| Crystal | System | Functional | Result |
|---|---|---|---|
| gaseous OH | name: hydroxyl radical | ωB97M-V without VV10//ωB97X-D3(BJ) | magnitude of the dipole moment 1.68 D |
| gaseous Pt(C2H4)(CO)3 | - | PBE0-D3(BJ) | magnitude of the dipole moment 2.35 D; energy of the highest-lying occupied molecular orbital -7.02 eV; computed E_gap (HOMO-LUMO) 6.07 eV; zero-point energy (ZPE) 203.0 kJ mol⁻¹; standard molar entropy at 298 K 450 J/(mol K); harmonic wavenumber of the strongest infrared band 2117 cm⁻¹ |
| gaseous Ti(N(CH3)2)3(SiH3) | - | ωB97X-D3(BJ) | permanent electric dipole moment (μ) 3.65 D |
| gaseous Ce(C5HMe4)3 (C5HMe4 has SMILES Cc1c(C)c(C)[cH-]c1C) | from the crystal with space group R-3, 2 formula units per primitive cell | rev-vdW-DF2 | net dipole moment 0.03 D; lowest harmonic vibrational frequency 35 cm⁻¹; average Ce–C bond length 2.838 Å |
| gaseous ZrOBr | name: bromooxozirconium | ωB97M-V without VV10//ωB97X-D3(BJ) | magnitude of the dipole moment 5.42 D |
| gaseous Cu2(C15H28N3)2 (C15H28N3 has SMILES CN(C)C(=NC1CCCCC1)[N-]C1CCCCC1) | from the crystal with space group P-1, 2 formula units per primitive cell | rev-vdW-DF2 | net dipole moment 0.00 D; average Cu–N bond length 1.871 Å; mean bridged Cu-Cu distance 2.422 Å |
| gaseous ReF5 | - | ωB97X-D3(BJ) | permanent electric dipole moment (μ) 0.00 D |
| gaseous Ir(CO)2 | name: dicarbonyliridium | ωB97M-V without VV10//ωB97X-D3(BJ) | magnitude of the dipole moment 0.00 D |
| gaseous Ru(cyclo[C(CH2CH2)CHCHCHCH])(EtCp) | - | ωB97X-D3(BJ) | permanent electric dipole moment (μ) 0.53 D |
| gaseous AlC11H16NO, the monomer of Al2(C9H10NO)2(Me)4 (C9H10NO has SMILES [O-]C1CCCc2cccnc21) | from the crystal with space group C2, 1 formula unit per primitive cell, an ordered model of a disordered crystal | rev-vdW-DF2 | net dipole moment 6.68 D |
| gaseous Ru(SiH3)Cp | - | ωB97X-D3(BJ) | permanent electric dipole moment (μ) 4.28 D |
| free pair of neutral manganese and tungsten atoms | sign convention: + for a positive W end, state: lowest found | scalar-relativistic r2SCAN | dipole moment at R = 0.7 Å 0.62 D; dipole moment at R = 0.8 Å -0.60 D; dipole moment at R = 0.9 Å -0.55 D; dipole moment at R = 1 Å -0.54 D; dipole moment at R = 1.1 Å -0.55 D; dipole moment at R = 1.2 Å -0.52 D |
| an isolated pair of neutral As and Pd atoms | lowest electronic state found, positive if the Pd end is positive | scalar-relativistic r2SCAN | dipole moment at R = 2.2 Å 2.08 D |
| gaseous LaF | - | PBE0-D3(BJ) | magnitude of the dipole moment 2.22 D; energy of the highest-lying occupied molecular orbital -4.08 eV; computed E_gap (HOMO-LUMO) 2.44 eV; zero-point energy (ZPE) 3.3 kJ mol⁻¹; standard molar entropy at 298 K 239 J/(mol K); harmonic wavenumber of the strongest infrared band 560 cm⁻¹ |
| gaseous WCl3(OH) | name: trichloro(hydroxo)tungsten | ωB97M-V without VV10//ωB97X-D3(BJ) | magnitude of the dipole moment 1.94 D |
| free pair of neutral copper and lanthanum atoms | sign convention: + for a positive La end, state: lowest found | scalar-relativistic r2SCAN | dipole moment at R = 1.3 Å 6.15 D; dipole moment at R = 1.4 Å 6.29 D; dipole moment at R = 1.5 Å 6.29 D; dipole moment at R = 1.6 Å 6.22 D; dipole moment at R = 1.8 Å 5.99 D; dipole moment at R = 2 Å 5.67 D |
| gaseous MeOH | name: methanol | ωB97M-V without VV10//ωB97X-D3(BJ) | magnitude of the dipole moment 1.68 D; average static electronic dipole polarizability 3.15 Å³ |
| gaseous GaEt3(PH3) | - | PBE0-D3(BJ) | magnitude of the dipole moment 2.53 D; energy of the highest-lying occupied molecular orbital -6.47 eV; computed E_gap (HOMO-LUMO) 5.95 eV; zero-point energy (ZPE) 577.1 kJ mol⁻¹; standard molar entropy at 298 K 518 J/(mol K); harmonic wavenumber of the strongest infrared band 3018 cm⁻¹ |
| gaseous GeCl3(SH) | - | PBE0-D3(BJ) | magnitude of the dipole moment 1.44 D; energy of the highest-lying occupied molecular orbital -8.39 eV; computed E_gap (HOMO-LUMO) 6.12 eV; zero-point energy (ZPE) 36.1 kJ mol⁻¹; standard molar entropy at 298 K 383 J/(mol K); harmonic wavenumber of the strongest infrared band 441 cm⁻¹ |
| gaseous GaCl(NH2)2 | - | PBE0-D3(BJ) | magnitude of the dipole moment 2.93 D; energy of the highest-lying occupied molecular orbital -7.42 eV; computed E_gap (HOMO-LUMO) 6.54 eV; zero-point energy (ZPE) 136.9 kJ mol⁻¹; standard molar entropy at 298 K 346 J/(mol K); harmonic wavenumber of the strongest infrared band 289 cm⁻¹ |
| gaseous [CaEt2]2 | - | PBE0-D3(BJ) | magnitude of the dipole moment 8.08 D; energy of the highest-lying occupied molecular orbital -4.29 eV; computed E_gap (HOMO-LUMO) 2.96 eV; zero-point energy (ZPE) 655.9 kJ mol⁻¹; standard molar entropy at 298 K 590 J/(mol K); harmonic wavenumber of the strongest infrared band 2892 cm⁻¹ |
| gaseous [InHCl2]2 | - | PBE0-D3(BJ) | magnitude of the dipole moment 0.06 D; energy of the highest-lying occupied molecular orbital -8.91 eV; computed E_gap (HOMO-LUMO) 7.14 eV; zero-point energy (ZPE) 46.3 kJ mol⁻¹; standard molar entropy at 298 K 455 J/(mol K); harmonic wavenumber of the strongest infrared band 449 cm⁻¹ |
| gaseous Ti(NMe2)3(OMe) | - | PBE0-D3(BJ) | magnitude of the dipole moment 0.46 D; energy of the highest-lying occupied molecular orbital -5.87 eV; computed E_gap (HOMO-LUMO) 5.51 eV; zero-point energy (ZPE) 750.6 kJ mol⁻¹; standard molar entropy at 298 K 602 J/(mol K); harmonic wavenumber of the strongest infrared band 2968 cm⁻¹ |
| gaseous RuI3 | - | PBE0-D3(BJ) | magnitude of the dipole moment 0.17 D; energy of the highest-lying occupied molecular orbital -7.24 eV; computed E_gap (HOMO-LUMO) 2.67 eV; zero-point energy (ZPE) 5.0 kJ mol⁻¹; standard molar entropy at 298 K 402 J/(mol K); harmonic wavenumber of the strongest infrared band 276 cm⁻¹ |
| gaseous Ta(SiH3)Cl4 | - | ωB97X-D3(BJ) | permanent electric dipole moment (μ) 0.36 D |
| gaseous Ti(C7H7)(C5H5) (C7H7 has SMILES C1=CC=C[CH-]C=C1) | from the crystal with space group Pnma, 4 formula units per primitive cell, hypothetical packing copied from the Zr analogue | rev-vdW-DF2 | net dipole moment 1.53 D; average Ti–C bond length 2.260 Å |
| gaseous NHCl2 | - | PBE0-D3(BJ) | magnitude of the dipole moment 1.36 D; energy of the highest-lying occupied molecular orbital -7.84 eV; computed E_gap (HOMO-LUMO) 5.78 eV; zero-point energy (ZPE) 45.0 kJ mol⁻¹; standard molar entropy at 298 K 275 J/(mol K); harmonic wavenumber of the strongest infrared band 717 cm⁻¹ |
| gaseous NOI | name: iodooxonitrogen | ωB97M-V without VV10//ωB97X-D3(BJ) | magnitude of the dipole moment 1.69 D |
| gaseous TiCp2Br2 | - | PBE0-D3(BJ) | magnitude of the dipole moment 5.27 D; energy of the highest-lying occupied molecular orbital -6.59 eV; computed E_gap (HOMO-LUMO) 4.01 eV; zero-point energy (ZPE) 455.2 kJ mol⁻¹; standard molar entropy at 298 K 473 J/(mol K); harmonic wavenumber of the strongest infrared band 846 cm⁻¹ |
| free pair of neutral vanadium and iron atoms | sign convention: + for a positive Fe end, state: lowest found | scalar-relativistic r2SCAN | dipole moment at R = 0.5 Å 0.03 D; dipole moment at R = 0.6 Å -0.84 D; dipole moment at R = 0.7 Å -1.65 D; dipole moment at R = 0.8 Å -1.94 D; dipole moment at R = 0.9 Å -1.98 D; dipole moment at R = 1 Å -1.89 D |
| gaseous SiMe2(nBu) | name: butyldimethylsilicon | ωB97M-V without VV10//ωB97X-D3(BJ) | magnitude of the dipole moment 0.58 D |
| gaseous ZnMe(nBu) | - | PBE0-D3(BJ) | magnitude of the dipole moment 0.23 D; energy of the highest-lying occupied molecular orbital -6.79 eV; computed E_gap (HOMO-LUMO) 6.49 eV; zero-point energy (ZPE) 410.9 kJ mol⁻¹; standard molar entropy at 298 K 411 J/(mol K); harmonic wavenumber of the strongest infrared band 3009 cm⁻¹ |